Relaxed structures from a DFT study of these cases:
- an As dangling bond (backed by one Al, one Ga and one In) with added OH near the interface of Al2O3 on As-terminated In0.5Ga0.5As(001)
- an As dangling bond (backed by one Al, one Ga and one In) near the interface of Al2O3 on As-terminated In0.5Ga0.5As(001)

They can include metastable forms and reference structures, such as a clean host or a free molecule. Learned potentials proposed many of the starting structures, and made any amorphous part.

A periodic cell (Al58As56Ga24H4In24O82), relaxed in HSE06:
248
Lattice="11.849 0 0 0 11.7451 0 -0.5169 -0.4714 31.2563" pbc="T T T"
As 0.884 0.683 0.209
As 8.001 2.034 0.19
As 4.194 4.749 0.25
As 8.121 7.752 0.251
As 10.674 4.866 0.449
H 5.296 5.779 0.438
As 0.686 6.525 0.556
As 3.43 9.308 0.635
As 9.607 9.69 0.63
In 11.814 2.742 1.543
In 5.781 8.739 1.534
In 5.757 2.93 1.645
Ga 2.644 11.457 1.578
Ga 8.536 0.005 1.719
Ga 2.652 5.732 1.924
Ga 9.005 5.954 1.874
In 11.689 8.636 1.897
As 4.122 1.307 2.976
As 10.094 1.387 3.1
As 7.394 4.408 3.098
As 4.206 7.215 3.194
As 7.253 10.182 3.187
As 1.425 4.11 3.282
As 1.402 10.146 3.307
As 10.14 7.306 3.519
In 5.659 -0.071 4.616
Ga 8.701 2.836 4.566
Ga 2.864 2.722 4.653
In 5.731 5.72 4.676
Ga 2.814 8.653 4.678
In 11.595 11.631 4.66
In 11.728 5.648 4.752
Ga 8.649 8.771 4.76
As 1.431 1.301 6.114
As 7.314 1.377 6.067
As 4.184 4.208 6.145
As 10.034 4.243 6.146
As 4.137 10.172 6.136
As 1.45 7.192 6.157
As 7.29 7.235 6.151
As 10.046 10.197 6.195
Ga 8.669 -0.066 7.58
In 5.768 2.789 7.644
In 11.685 2.788 7.57
Ga 2.805 5.706 7.576
Ga 8.684 5.768 7.589
In 5.723 8.714 7.623
In 11.669 8.671 7.604
Ga 2.764 11.598 7.618
As 10.07 1.35 9.044
As 1.412 4.275 9.041
As 4.14 7.188 9.044
As 4.139 1.322 9.097
As 7.336 4.312 9.092
As 10.05 7.222 9.08
As 1.403 10.142 9.097
As 7.331 10.202 9.061
In 11.642 -0.113 10.535
Ga 2.757 2.815 10.522
Ga 8.742 2.837 10.501
In 11.643 5.712 10.51
Ga 2.774 8.622 10.517
Ga 8.693 8.744 10.533
In 5.756 -0.117 10.577
In 5.714 5.77 10.56
As 1.331 1.42 12.003
As 7.377 1.415 11.986
As 10.109 4.224 12.031
As 4.127 4.261 12.017
As 1.367 7.173 11.98
As 7.3 7.283 11.994
As 4.182 10.066 11.96
As 10.07 10.192 12.039
Ga 2.749 -0.16 13.24
Ga 8.703 5.771 13.331
Ga 8.749 0.011 13.485
In 5.804 2.867 13.483
Ga 2.683 5.675 13.45
In -0.189 8.662 13.464
In 5.757 8.707 13.597
In -0.212 2.81 13.676
As 4.168 1.228 14.672
As 1.41 10.248 14.771
As 7.374 4.441 14.932
As 4.001 7.152 14.885
As 9.998 7.16 14.853
As 7.426 10.321 14.936
As 10.027 1.369 15.229
As 1.416 4.281 15.159
Ga 2.852 8.886 16.245
Ga 2.818 2.463 16.285
Ga 8.817 8.789 16.311
In 5.579 -0.158 16.36
In 5.692 5.85 16.376
Ga 8.575 2.998 16.545
In 11.542 5.837 16.502
In -0.114 -0.235 16.555
As 0.763 8.034 17.493
As 6.621 8.011 17.523
As 4.682 3.619 17.55
As 2.14 0.544 17.66
As 6.604 1.968 17.77
As 4.677 9.602 17.818
As 10.63 9.515 17.923
H 7.868 10.891 18.005
As 9.99 4.55 18.239
O 8.543 11.163 18.628
H 1.118 7.725 18.932
Al 3.126 3.881 19.442
O 1.52 4.653 19.68
O 0.025 2.051 19.818
Al -0.097 3.839 19.831
O 6.874 5.849 19.797
Al 1.565 1.063 19.929
Al 6.922 7.814 19.948
Al 8.625 5.672 20.015
Al 7.353 1.752 20.162
O 6.884 9.564 20.209
Al 8.38 10.622 20.317
O 4.542 0.259 20.42
O 2.824 2.385 20.393
O 9.03 2.357 20.397
Al 10.463 1.296 20.549
O 3.863 5.117 20.532
O 8.737 7.434 20.459
Al 5.712 10.794 20.735
O 9.975 11.416 20.737
O 5.972 2.713 20.829
O 7.191 0.153 20.905
Al 5.5 5.697 20.873
Al 4.412 1.825 20.973
Al 2.177 5.807 21.033
O 1.076 -0.065 21.144
O 5.468 7.454 21.098
O 2.675 7.497 21.389
O 0.447 6.384 21.544
O 11.195 3.903 21.551
O 8.713 4.881 21.612
Al 9.738 8.248 21.777
O 11.483 8.868 21.819
Al 4.182 8.283 22.014
O 8.884 9.755 21.953
Al 9.361 3.248 22.074
O 4.769 9.989 22.066
Al 0.602 10.429 22.213
O 10.387 1.428 22.35
Al 1.086 7.885 22.309
O 6.212 5.076 22.399
Al 6.159 3.282 22.536
O 1.973 4.732 22.5
O 4.256 2.642 22.593
Al 0.157 5.05 22.635
Al 9.727 11.257 22.567
O 7.801 2.52 22.695
Al 7.872 5.83 22.914
O 1.893 9.462 22.93
O 9.262 7.054 23.044
Al 2.688 3.294 23.102
O 11.289 11.003 23.489
Al 11.334 2.206 23.572
O 1.228 2.437 23.582
Al 4.818 10.964 23.6
O 5.897 0.766 23.69
O 4.085 7.714 23.718
O 10.097 3.411 23.782
O 8.549 -0.112 23.87
Al 7.541 1.333 23.969
O 1.278 7.375 24.021
O 3.562 0.508 24.167
O 7.017 7.044 24.219
O 6.02 3.179 24.339
O -0.291 5.284 24.345
O 8.194 4.907 24.435
O 6.178 10.033 24.373
Al 4.653 1.915 24.504
Al 2.57 8.632 24.485
Al 8.749 7.492 24.71
O 3.24 3.31 24.806
Al 5.357 7.193 24.812
O 3.776 9.963 24.819
O 9.064 9.125 24.949
Al 7.851 10.302 24.905
Al 9.912 4.697 25.086
Al -0.301 -0.318 25.195
O -0.314 1.499 25.198
Al 6.609 4.62 25.15
Al 0.866 6.233 25.289
Al 1.446 2.331 25.43
O 5.081 5.507 25.358
Al 2.987 -0.349 25.66
O 7.988 1.648 25.705
O 1.227 10.735 25.747
Al 3.605 4.635 25.949
O 9.663 6.528 25.908
O 2.459 5.901 25.971
Al 5.39 9.866 25.991
O 4.987 1.888 26.302
O 5.329 8.106 26.34
O 2.206 8.462 26.251
O 10.233 -0.105 26.387
O 2.447 1.217 26.363
Al 9.7 1.691 26.443
O 0.962 3.609 26.43
O 9.845 3.551 26.466
O 7.132 10.29 26.561
Al 6.64 2.263 26.707
O 6.795 4.038 26.775
O 0.319 6.732 26.897
O 4.382 11.037 26.888
Al 10.549 7.451 27.235
O 11.126 9.152 27.241
Al 1.086 9.537 27.254
O 3.55 3.81 27.537
Al 2.136 7.023 27.456
Al 3.542 1.979 27.585
Al 10.627 10.755 27.887
Al 1.08 3.574 28.14
Al 5.187 7.579 28.059
O 8.464 8.335 28.215
Al 7.743 9.928 28.18
O 9.457 1.847 28.251
Al 9.683 3.649 28.274
O 3.797 6.492 28.252
O 0.476 11.077 28.286
O 6.968 1.927 28.372
Al 6.743 4.785 28.372
O 6.561 6.526 28.445
O 1.776 8.456 28.601
Al 4.78 11.138 28.647
O 1.894 2.061 28.698
O 9.094 11.002 28.706
O 11.319 4.012 28.802
O 8.451 4.851 28.785
O 1.659 5.196 28.82
O 10.346 6.666 28.835
O 4.693 9.104 28.82
O 4.512 1.257 28.918
Al 3.57 4.867 29.035
O 6.59 11.059 28.988
Al 8.076 0.718 29.119
Al 8.443 6.786 29.092
O 2.989 11.005 29.208
Al 1.545 0.377 29.337
O 5.468 4.006 29.275
Al -0.118 5.646 29.439
Al 3.038 9.249 29.575
Al 5.758 2.264 29.656
H 9.516 9.43 30.461
